We ran PBE on HfZrO4 in P-4m2 (-1.5% biaxial strain in the (001) plane) (remark: without LO-TO splitting) and found that its highest phonon wavenumber at q = 0 (without LO–TO splitting) is 672 cm-1.
We ran LDA on Be2AsI in P3m1 (remark: without LO-TO splitting) and found that its highest phonon wavenumber at q = 0 (without LO–TO splitting) is 618 cm-1.
We ran PBEsol on Sn2GeC in I2_12_12_1 ((001) biaxial strain, ε_∥ = +3.6%, ε_⊥ = 0) and found that its calculated electronic band gap is 0.00 eV.
We ran PBE on CdMgS2 in P3m1 and found that its min. optical phonon freq. at Γ (imag. as negative) is 64.04 cm-1.
We ran PBEsol on TiSn3S8 in R-3m and found that its average volume per atom is 22.2 Å3/atom.
We ran PBEsol on zinc-blende GaN in F-43m and found that its mean high-frequency relative permittivity is 6.010. As measured, it has an electronic permittivity of 5.35 (zinc blende, single crystal, 300 K).
We ran PBEsol on YAlO3 in R32 and found that its unit cell dimension a is 5.335 Å, its c-axis length is 13.77 Å, its density is 4.811 g/cm3, its average nearest-neighbour interatomic distance is 2.007 Å, its shortest Al–neighbor distance in the first coordination shell is 1.967 Å and its longest Al–neighbour distance in the first coordination sphere is 1.990 Å. In experiments on YAlO3 (perovskite, Pnma), the density is 5.35 g/cm³ (from unit-cell volume).
When SiGa in P6_3mc is calculated with SCAN, the density of states N(E) averaged over approximately E_F ± 0.2 eV is 0.381 states/eV per atom and the mean Fermi velocity ⟨v_F⟩ is 9.099 10⁵ m/s.
When Ge3Si2 in R-3m (-2.4% biaxial strain in the (0001) plane) is calculated with PBEsol, the average volume per atom is 20.8 Å3/atom.
When InGa2AlAs4 in Cm (uniaxial [001] strain of +0.75%) is calculated with LDA, the CBM effective mass is 0.04 m_e.
When Li2NbAsO6 in R3 (uniaxial [0001] strain of -1.5%) is calculated with PBEsol, the elastic strain energy is 1.077 meV atom⁻¹ and the stress along the uniaxial loading direction (positive for tension) is -1.862 GPa.
When La2GeBr2 in R-3m (on the lattice of La2GeI2) is calculated with rev-vdW-DF2, the CBM effective mass is 0.46 m_e.
When TiCo2Ni in P4/mmm (+1.6% (100) biaxial strain) is calculated with r2SCAN (remark: doubtful), the density of states N(E) averaged over approximately E_F ± 0.2 eV is 0.571 states/eV per atom, the mean Fermi velocity ⟨v_F⟩ is 2.983 10⁵ m/s, the spin polarization near the Fermi level is -86.65 % and the largest single-site spin moment (m_max) is 1.310 Bohr magnetons.
When MnFe5Sn2Ge2 in Cm (+1% uniaxial strain along [100]) is calculated with PBE, the unit cell dimension a is 9.081 Å, the b-axis lattice constant is 5.147 Å, the c-axis length is 7.079 Å, the density is 7.944 g/cm3, the average nearest-neighbour interatomic distance is 2.538 Å and the shortest Sn–neighbor distance in the first coordination shell is 2.583 Å.
We ran r²SCAN+rVV10 on Mg10GaAs in Amm2 (remark: doubtful) and found that its density of states N(E) averaged over approximately E_F ± 0.4 eV is 0.339 states/eV per atom.
When AgCuAl in P3m1 (+1.2% uniaxial strain along [0001]) is calculated with PET-OMAD-S (machine-learned potential), the average volume per atom is 14.7 Å3/atom.
We ran PBE on Fe2CoNiB2 in Pma2 and found that its net magnetization is 0.85 Bohr magnetons per atom.
We ran AM05 on HfGeO4 (hafnium germanate) in P-42_1m and found that its CBM effective mass is 0.42 m_e.
When TaVSe5 in Cmcm (at 6 GPa) is calculated with PBEsol, the average volume per atom is 25.7 Å3/atom.
When InBaF3 in Pm-3m is calculated with SevenNet-0 (machine-learned potential), the average volume per atom is 22.3 Å3/atom.
When Hf6ZrTaN8 in Fmm2 (+3% biaxial strain in the (100) plane, other dimensions held) is calculated with PBEsol (remark: doubtful), the elastic strain energy is 41.56 meV atom⁻¹.
We ran revTPSS on Si5C4Ge in Cm (remark: doubtful: it includes the strain energy of another functional's geometry) and found that its enthalpy of formation is -0.08 eV atom⁻¹.
When LiAgB2Si2 in P-3m1 (at 6 GPa) is calculated with SCAN, the calculated electronic band gap is 0.00 eV.
We ran PBEsol+D3(BJ) on AlB3N4 in Imm2 (at 3 GPa) (remark: doubtful) and found that its direction-averaged hole mass m_h (harmonic mean) is 1.109 m_e.